Computed values

Calculations on hexagonal IrZr₄Te₃ in P6̄m2, hexagonal with r2SCAN yield a theoretical density of 8.28 g/cm^3, a formation energy ΔE_cp relative to the most competing phases of 118 meV per atom, a crystal binding energy relative to isolated atoms of 5.49 eV per atom and a density of states at the Fermi energy of 0.51 per eV per atom.

Calculations on La2Cd9Bi9 in Cm with r2SCAN yield a theoretical density of 7.79 g/cm^3, a formation energy ΔE_cp relative to the most competing phases of 82 meV per atom, a crystal binding energy relative to isolated atoms of 2.09 eV per atom and a density of states at the Fermi energy of 0.42 per eV per atom.